## amorphous WO3 with 4.1 OH per nm² (a model of tungsten's native oxide) versus methylated amorphous SiO2 (a model of SiOCH), with 2.8 Si-CH3 and 1.4 OH per nm², initial uptake of bis(ethylcyclopentadienyl)ruthenium with no inhibitor, p_precursor = 10 Pa
transition-state theory on optB88-vdW//r²SCAN+rVV10 (no better than guessing on published processes) results
remark: r2SCAN+rVV10 missed its lab check on sticking probabilities; first steps on ideal surfaces, not a film's selectivity; one patch of a glass that a learned potential made; the limits are for a further step that takes 1 s or no time; the slab may have a lower form; this approach missed its lab check on selectivity; uptake on SiOCH may be too high; uptake on oxidised W may be too low
lower limit of log10 of the uptake rate on oxidised W over that on SiOCH (150 °C): 7.3
upper limit of log10 of the uptake rate on oxidised W over that on SiOCH (150 °C): 18.1